- ordered Ga0.2Al0.8P (space group I-4m2): PET-OMAD-S+D3(BJ) (machine-learned potential) second-order elastic constant C44 56.73 GPa, Poisson's ratio (Voigt–Reuss–Hill average) 0.288, empirically estimated Vickers hardness 6.493 GPa, longitudinal sound velocity v_l (polycrystalline) 7.208 km s⁻¹, transverse wave speed c_T in a polycrystalline solid 3.935 km s⁻¹, Debye temperature from elastic wave velocities 482.3 K
- Au2NiSn (space group P4/mmm): MACE-MPA-0 (machine-learned potential) second-order elastic constant C44 12.70 GPa, Poisson's ratio (Voigt–Reuss–Hill average) 0.432, longitudinal sound velocity v_l (polycrystalline) 3.118 km s⁻¹, transverse wave speed c_T in a polycrystalline solid 1.077 km s⁻¹, Debye temperature from elastic wave velocities 140.8 K
- CaAg2GeSi (space group I4mm): MACE-MPA-0 (machine-learned potential) second-order elastic constant C44 28.62 GPa, Poisson's ratio (Voigt–Reuss–Hill average) 0.319, longitudinal sound velocity v_l (polycrystalline) 4.135 km s⁻¹, transverse wave speed c_T in a polycrystalline solid 2.132 km s⁻¹, Debye temperature from elastic wave velocities 260.5 K
- GaPtMg2O6 (space group R3): MACE-MPA-0 (machine-learned potential) second-order elastic constant C44 58.09 GPa, Poisson's ratio (Voigt–Reuss–Hill average) 0.330, longitudinal sound velocity v_l (polycrystalline) 6.043 km s⁻¹, transverse wave speed c_T in a polycrystalline solid 3.043 km s⁻¹, Debye temperature from elastic wave velocities 463.1 K
- K2GeSnBi2 (space group P3m1): HSE06 hybrid DFT second-order elastic constant C44 11.84 GPa, Poisson's ratio (Voigt–Reuss–Hill average) 0.248, longitudinal sound velocity v_l (polycrystalline) 2.813 km s⁻¹, transverse wave speed c_T in a polycrystalline solid 1.629 km s⁻¹, Debye temperature from elastic wave velocities 162.1 K
- ordered Sn0.8Ge0.2Te (space group R-3m): MACE-MPA-0 (machine-learned potential) second-order elastic constant C44 36.63 GPa, Poisson's ratio (Voigt–Reuss–Hill average) 0.263, longitudinal sound velocity v_l (polycrystalline) 3.313 km s⁻¹, transverse wave speed c_T in a polycrystalline solid 1.879 km s⁻¹, Debye temperature from elastic wave velocities 196.9 K; vs experiment: Sn0.8Ge0.2Te (alloy, NaCl type, Fm-3m): Debye temperature = 130 K (powder, effective value for Sn atoms, cubic phase, p-type, Mössbauer recoilless fraction)
- Al3In4Sb4As3 (space group R3m): MACE-MPA-0 (machine-learned potential) second-order elastic constant C44 16.34 GPa, Poisson's ratio (Voigt–Reuss–Hill average) 0.316, empirically estimated Vickers hardness 2.934 GPa, longitudinal sound velocity v_l (polycrystalline) 3.842 km s⁻¹, transverse wave speed c_T in a polycrystalline solid 1.993 km s⁻¹, Debye temperature from elastic wave velocities 212.9 K
- TlGaOs (space group I4mm): PET-OMat-S (machine-learned potential) second-order elastic constant C44 28.98 GPa, Poisson's ratio (Voigt–Reuss–Hill average) 0.299, longitudinal sound velocity v_l (polycrystalline) 3.132 km s⁻¹, transverse wave speed c_T in a polycrystalline solid 1.676 km s⁻¹, Debye temperature from elastic wave velocities 210.9 K
- ordered Mg0.25Hg0.25Zn0.5Se (space group R3m): PET-OMat-S (machine-learned potential) second-order elastic constant C44 17.03 GPa, Poisson's ratio (Voigt–Reuss–Hill average) 0.321, longitudinal sound velocity v_l (polycrystalline) 3.732 km s⁻¹, transverse wave speed c_T in a polycrystalline solid 1.918 km s⁻¹, Debye temperature from elastic wave velocities 215.4 K
- CoMoSi (space group P-62m): GGA-PBEsol second-order elastic constant C44 151.9 GPa, Poisson's ratio (Voigt–Reuss–Hill average) 0.296, longitudinal sound velocity v_l (polycrystalline) 7.172 km s⁻¹, transverse wave speed c_T in a polycrystalline solid 3.858 km s⁻¹, Debye temperature from elastic wave velocities 555.2 K
- RbCs2As (space group Fm-3m): GGA-PBEsol second-order elastic constant C44 11.93 GPa, Poisson's ratio (Voigt–Reuss–Hill average) 0.357
- Al2Sc2Y3N7 (space group R-3m): GGA-PBEsol second-order elastic constant C44 123.2 GPa, Poisson's ratio (Voigt–Reuss–Hill average) 0.251, longitudinal sound velocity v_l (polycrystalline) 8.252 km s⁻¹, transverse wave speed c_T in a polycrystalline solid 4.757 km s⁻¹, Debye temperature from elastic wave velocities 693.1 K
- Mo3S3Se2Te (space group P3m1): PET-OMAD-S+D3(BJ) (machine-learned potential) second-order elastic constant C44 28.49 GPa, Poisson's ratio (Voigt–Reuss–Hill average) 0.249
- VFe4 (space group I4/mmm): PET-OMat-S (machine-learned potential) second-order elastic constant C44 86.73 GPa, Poisson's ratio (Voigt–Reuss–Hill average) 0.289, longitudinal sound velocity v_l (polycrystalline) 5.828 km s⁻¹, transverse wave speed c_T in a polycrystalline solid 3.175 km s⁻¹, Debye temperature from elastic wave velocities 463.7 K
- ordered Ta0.5Nb2.5Fe (space group I4/mmm): PET-OMat-S (machine-learned potential) second-order elastic constant C44 42.49 GPa, Poisson's ratio (Voigt–Reuss–Hill average) 0.391, longitudinal sound velocity v_l (polycrystalline) 5.084 km s⁻¹, transverse wave speed c_T in a polycrystalline solid 2.155 km s⁻¹, Debye temperature from elastic wave velocities 284.9 K
- Zn2Rh4TiGe (space group P4/mmm): PET-OMat-S (machine-learned potential) second-order elastic constant C44 80.31 GPa, Poisson's ratio (Voigt–Reuss–Hill average) 0.336, longitudinal sound velocity v_l (polycrystalline) 5.314 km s⁻¹, transverse wave speed c_T in a polycrystalline solid 2.639 km s⁻¹, Debye temperature from elastic wave velocities 365.8 K
- In6BAs7 (space group R3m): PET-MAD-S 1.6 (machine-learned potential) second-order elastic constant C44 24.68 GPa, Poisson's ratio (Voigt–Reuss–Hill average) 0.320, empirically estimated Vickers hardness 3.608 GPa, longitudinal sound velocity v_l (polycrystalline) 4.049 km s⁻¹, transverse wave speed c_T in a polycrystalline solid 2.083 km s⁻¹, Debye temperature from elastic wave velocities 233.3 K
- Nb4AlC2P (space group P-6m2): PET-MAD-S 1.6 (machine-learned potential) second-order elastic constant C44 159.5 GPa, Poisson's ratio (Voigt–Reuss–Hill average) 0.233, longitudinal sound velocity v_l (polycrystalline) 7.277 km s⁻¹, transverse wave speed c_T in a polycrystalline solid 4.295 km s⁻¹, Debye temperature from elastic wave velocities 585.6 K
- PtCu2Al (space group P4/mmm): MACE-MPA-0 (machine-learned potential) second-order elastic constant C44 84.70 GPa, Poisson's ratio (Voigt–Reuss–Hill average) 0.342, longitudinal sound velocity v_l (polycrystalline) 4.767 km s⁻¹, transverse wave speed c_T in a polycrystalline solid 2.337 km s⁻¹, Debye temperature from elastic wave velocities 329.8 K
- PbK2F2Cl2 (space group I4/mmm): SevenNet-l3i5 (machine-learned potential) second-order elastic constant C44 5.98 GPa, Poisson's ratio (Voigt–Reuss–Hill average) 0.300, longitudinal sound velocity v_l (polycrystalline) 3.351 km s⁻¹, transverse wave speed c_T in a polycrystalline solid 1.790 km s⁻¹, Debye temperature from elastic wave velocities 196.4 K
- PdMoTi4 (space group P4/mmm): MACE-MPA-0 (machine-learned potential) (remark: doubtful: the cell is unstable against strain in DFT) second-order elastic constant C44 24.46 GPa, Poisson's ratio (Voigt–Reuss–Hill average) 0.400, longitudinal sound velocity v_l (polycrystalline) 5.227 km s⁻¹, transverse wave speed c_T in a polycrystalline solid 2.130 km s⁻¹, Debye temperature from elastic wave velocities 284.1 K
- PtN2O2 (space group R-3m): DFT-LDA (remark: doubtful: it relaxed to a cell whose proportions differ from the given one's by over 8%) second-order elastic constant C44 0.34 GPa, Poisson's ratio (Voigt–Reuss–Hill average) 0.340
- Cu2AgMg (space group I-4m2): PET-OMAD-S (machine-learned potential) second-order elastic constant C44 58.37 GPa, Poisson's ratio (Voigt–Reuss–Hill average) 0.384
- Cd2AuNi (space group R3m): PET-OMat-S (machine-learned potential) second-order elastic constant C44 18.00 GPa, Poisson's ratio (Voigt–Reuss–Hill average) 0.396, longitudinal sound velocity v_l (polycrystalline) 3.106 km s⁻¹, transverse wave speed c_T in a polycrystalline solid 1.287 km s⁻¹, Debye temperature from elastic wave velocities 165.8 K
- PbSn4Se5 (space group R-3m): PET-OMat-S (machine-learned potential) second-order elastic constant C44 38.78 GPa, Poisson's ratio (Voigt–Reuss–Hill average) 0.291, longitudinal sound velocity v_l (polycrystalline) 3.486 km s⁻¹, transverse wave speed c_T in a polycrystalline solid 1.893 km s⁻¹, Debye temperature from elastic wave velocities 206.6 K
- Cd8SeTe7 (space group P-4m2): Stillinger-Weber (force field) second-order elastic constant C44 24.66 GPa, Poisson's ratio (Voigt–Reuss–Hill average) 0.294, longitudinal sound velocity v_l (polycrystalline) 3.499 km s⁻¹, transverse wave speed c_T in a polycrystalline solid 1.890 km s⁻¹, Debye temperature from elastic wave velocities 195.6 K
- SnPt2TiSr (space group I-4m2): PET-MAD-S 1.6 (machine-learned potential) second-order elastic constant C44 32.13 GPa, Poisson's ratio (Voigt–Reuss–Hill average) 0.354, longitudinal sound velocity v_l (polycrystalline) 3.828 km s⁻¹, transverse wave speed c_T in a polycrystalline solid 1.817 km s⁻¹, Debye temperature from elastic wave velocities 218.1 K
- SnGa2MgO6 (space group R3): MACE-MPA-0 (machine-learned potential) second-order elastic constant C44 65.67 GPa, Poisson's ratio (Voigt–Reuss–Hill average) 0.303, longitudinal sound velocity v_l (polycrystalline) 6.776 km s⁻¹, transverse wave speed c_T in a polycrystalline solid 3.601 km s⁻¹, Debye temperature from elastic wave velocities 542.1 K
- LaMgNO (space group P4/mmm): DFT-LDA second-order elastic constant C44 84.49 GPa, Poisson's ratio (Voigt–Reuss–Hill average) 0.267, longitudinal sound velocity v_l (polycrystalline) 6.538 km s⁻¹, transverse wave speed c_T in a polycrystalline solid 3.688 km s⁻¹, Debye temperature from elastic wave velocities 497.8 K
- AlAg2Cu2 (space group I4/mmm): PET-MAD-S 1.6 (machine-learned potential) second-order elastic constant C44 75.02 GPa, Poisson's ratio (Voigt–Reuss–Hill average) 0.332, longitudinal sound velocity v_l (polycrystalline) 4.349 km s⁻¹, transverse wave speed c_T in a polycrystalline solid 2.184 km s⁻¹, Debye temperature from elastic wave velocities 299.8 K
- NiPrSi (space group P4/nmm): SevenNet-0 (machine-learned potential) second-order elastic constant C44 4.26 GPa, Poisson's ratio (Voigt–Reuss–Hill average) 0.393
- BiTiLaO6 (space group P312): SevenNet-l3i5 (machine-learned potential) second-order elastic constant C44 46.37 GPa, Poisson's ratio (Voigt–Reuss–Hill average) 0.338, longitudinal sound velocity v_l (polycrystalline) 5.316 km s⁻¹, transverse wave speed c_T in a polycrystalline solid 2.631 km s⁻¹, Debye temperature from elastic wave velocities 358.5 K